DFT results

Ag1 Y5 Zn2 (space group I4/mcm) was studied in r2SCAN, where its real part of the dielectric function at 633 nm equals -9.2 and its imaginary part of the relative permittivity at 633 nm equals 11.
Ce1 Ni5 (space group P6/mmm) was studied in r2SCAN, where its real part of the dielectric function at 633 nm equals -7.1 and its imaginary part of the relative permittivity at 633 nm equals 26.
Li2MgSbS4 (space group Imma) was studied in r2SCAN, where its real part of the dielectric function at 633 nm equals 7.0 and its imaginary part of the relative permittivity at 633 nm equals 1.5.
Within r2SCAN, Al1 Ru2 Zr1 (space group P4/mmm) is found to have a real part of the dielectric function at 633 nm of 12 and an imaginary part of the relative permittivity at 633 nm of 17.
Within r2SCAN, Al2 La3 Mg1 O9 (space group P-3m1) is found to have a real part of the dielectric function at 633 nm of 2.7 and an imaginary part of the relative permittivity at 633 nm of 0.17.
Fe3Rh4Ga (space group P4/mmm) was studied in r2SCAN, where its real part of the dielectric function at 633 nm equals 5.6 and its imaginary part of the relative permittivity at 633 nm equals 28.
Al1 Ti2 V1 (space group Cmcm) was studied in r2SCAN, where its real part of the dielectric function at 633 nm equals 6.4 and its imaginary part of the relative permittivity at 633 nm equals 26.
Within r2SCAN, Cu1 Pd2 S4 (space group Cmmm) is found to have a real part of the dielectric function at 633 nm of 1.9 and an imaginary part of the relative permittivity at 633 nm of 23.
Within r2SCAN, Ca1 Pd5 Sb2 (space group Immm) is found to have a real part of the dielectric function at 633 nm of -5.5 and an imaginary part of the relative permittivity at 633 nm of 15.
Rh1 Sn8 Sr2 (space group P4/mmm) was studied in r2SCAN, where its real part of the dielectric function at 633 nm equals -19 and its imaginary part of the relative permittivity at 633 nm equals 26.
BaLaSe2 (space group P63/mmc) was studied in r2SCAN+rVV10, where its real part of the dielectric function at 633 nm equals 1.7 and its imaginary part of the relative permittivity at 633 nm equals 2.1.
Within r2SCAN, Al1 B2 Zr2 (space group Cmmm) is found to have a real part of the dielectric function at 633 nm of 6.3 and an imaginary part of the relative permittivity at 633 nm of 17.
Au6 Ba2 Sb1 Sn1 (space group C2/m) was studied in r2SCAN, where its real part of the dielectric function at 633 nm equals -6.7 and its imaginary part of the relative permittivity at 633 nm equals 12.
Within r2SCAN, Heusler ScPt2Sn is found to have a real part of the dielectric function at 633 nm of -7.9 and an imaginary part of the relative permittivity at 633 nm of 6.6.
Within r2SCAN+rVV10, Au1 Br6 Cu2 Rb2 (space group C2/m) is found to have a real part of the dielectric function at 633 nm of 3.5 and an imaginary part of the relative permittivity at 633 nm of 1.3.
Within r2SCAN, La2YZnO (space group P4/mmm) is found to have a real part of the dielectric function at 633 nm of -6.6 and an imaginary part of the relative permittivity at 633 nm of 23.
Within r2SCAN, Pt1 Ru1 (space group R-3m) is found to have a real part of the dielectric function at 633 nm of -36 and an imaginary part of the relative permittivity at 633 nm of 36.
O7 Pt2 Zn2 (space group Fd-3m) was studied in r2SCAN, where its real part of the dielectric function at 633 nm equals 3.2 and its imaginary part of the relative permittivity at 633 nm equals 2.4.
Within r2SCAN, La2CuGe3 (space group Fmmm) is found to have a real part of the dielectric function at 633 nm of -0.16 and an imaginary part of the relative permittivity at 633 nm of 19.
Within r2SCAN, Ag1 Cu1 Zn6 (space group P4/mmm) is found to have a real part of the dielectric function at 633 nm of -15 and an imaginary part of the relative permittivity at 633 nm of 32.
Within r2SCAN, Ba1 In1 Ni2 (space group P6_3/mmc) is found to have a real part of the dielectric function at 633 nm of -0.39 and an imaginary part of the relative permittivity at 633 nm of 12.
Within r2SCAN, Au4 Ge2 Hf3 (space group P-62m) is found to have a real part of the dielectric function at 633 nm of 11 and an imaginary part of the relative permittivity at 633 nm of 16.
Ba2Zn3In2 (space group C2/m) was studied in r2SCAN, where its real part of the dielectric function at 633 nm equals -0.05 and its imaginary part of the relative permittivity at 633 nm equals 10.
Hf5ZrIn6 (space group Cmmm) was studied in r2SCAN, where its real part of the dielectric function at 633 nm equals 4.2 and its imaginary part of the relative permittivity at 633 nm equals 18.
Sc5Sb4Te (space group Immm) was studied in r2SCAN+rVV10, where its real part of the dielectric function at 633 nm equals 10 and its imaginary part of the relative permittivity at 633 nm equals 13.
Within r2SCAN, Ga4 Sn4 Sr1 (space group P4_2/nmc) is found to have a real part of the dielectric function at 633 nm of -26 and an imaginary part of the relative permittivity at 633 nm of 32.
Within r2SCAN, La2Ni3Ga2 (space group Cmcm) is found to have a real part of the dielectric function at 633 nm of -1.6 and an imaginary part of the relative permittivity at 633 nm of 21.
Within r2SCAN, α-uranium metal is found to have a real part of the dielectric function at 633 nm of -6.9 and an imaginary part of the relative permittivity at 633 nm of 45.
CoInSb (space group F-43m) was studied in r2SCAN, where its real part of the dielectric function at 633 nm equals 7.5 and its imaginary part of the relative permittivity at 633 nm equals 24.
Ir1 Pt1 Ti2 (space group P4/mmm) was studied in r2SCAN, where its real part of the dielectric function at 633 nm equals 4.2 and its imaginary part of the relative permittivity at 633 nm equals 34.
BaRh3In2 (space group P6/mmm) was studied in r2SCAN, where its real part of the dielectric function at 633 nm equals -3.6 and its imaginary part of the relative permittivity at 633 nm equals 13.
Within r2SCAN, Ta4W3Mn (space group P4/mmm) is found to have a real part of the dielectric function at 633 nm of -1.1 and an imaginary part of the relative permittivity at 633 nm of 19.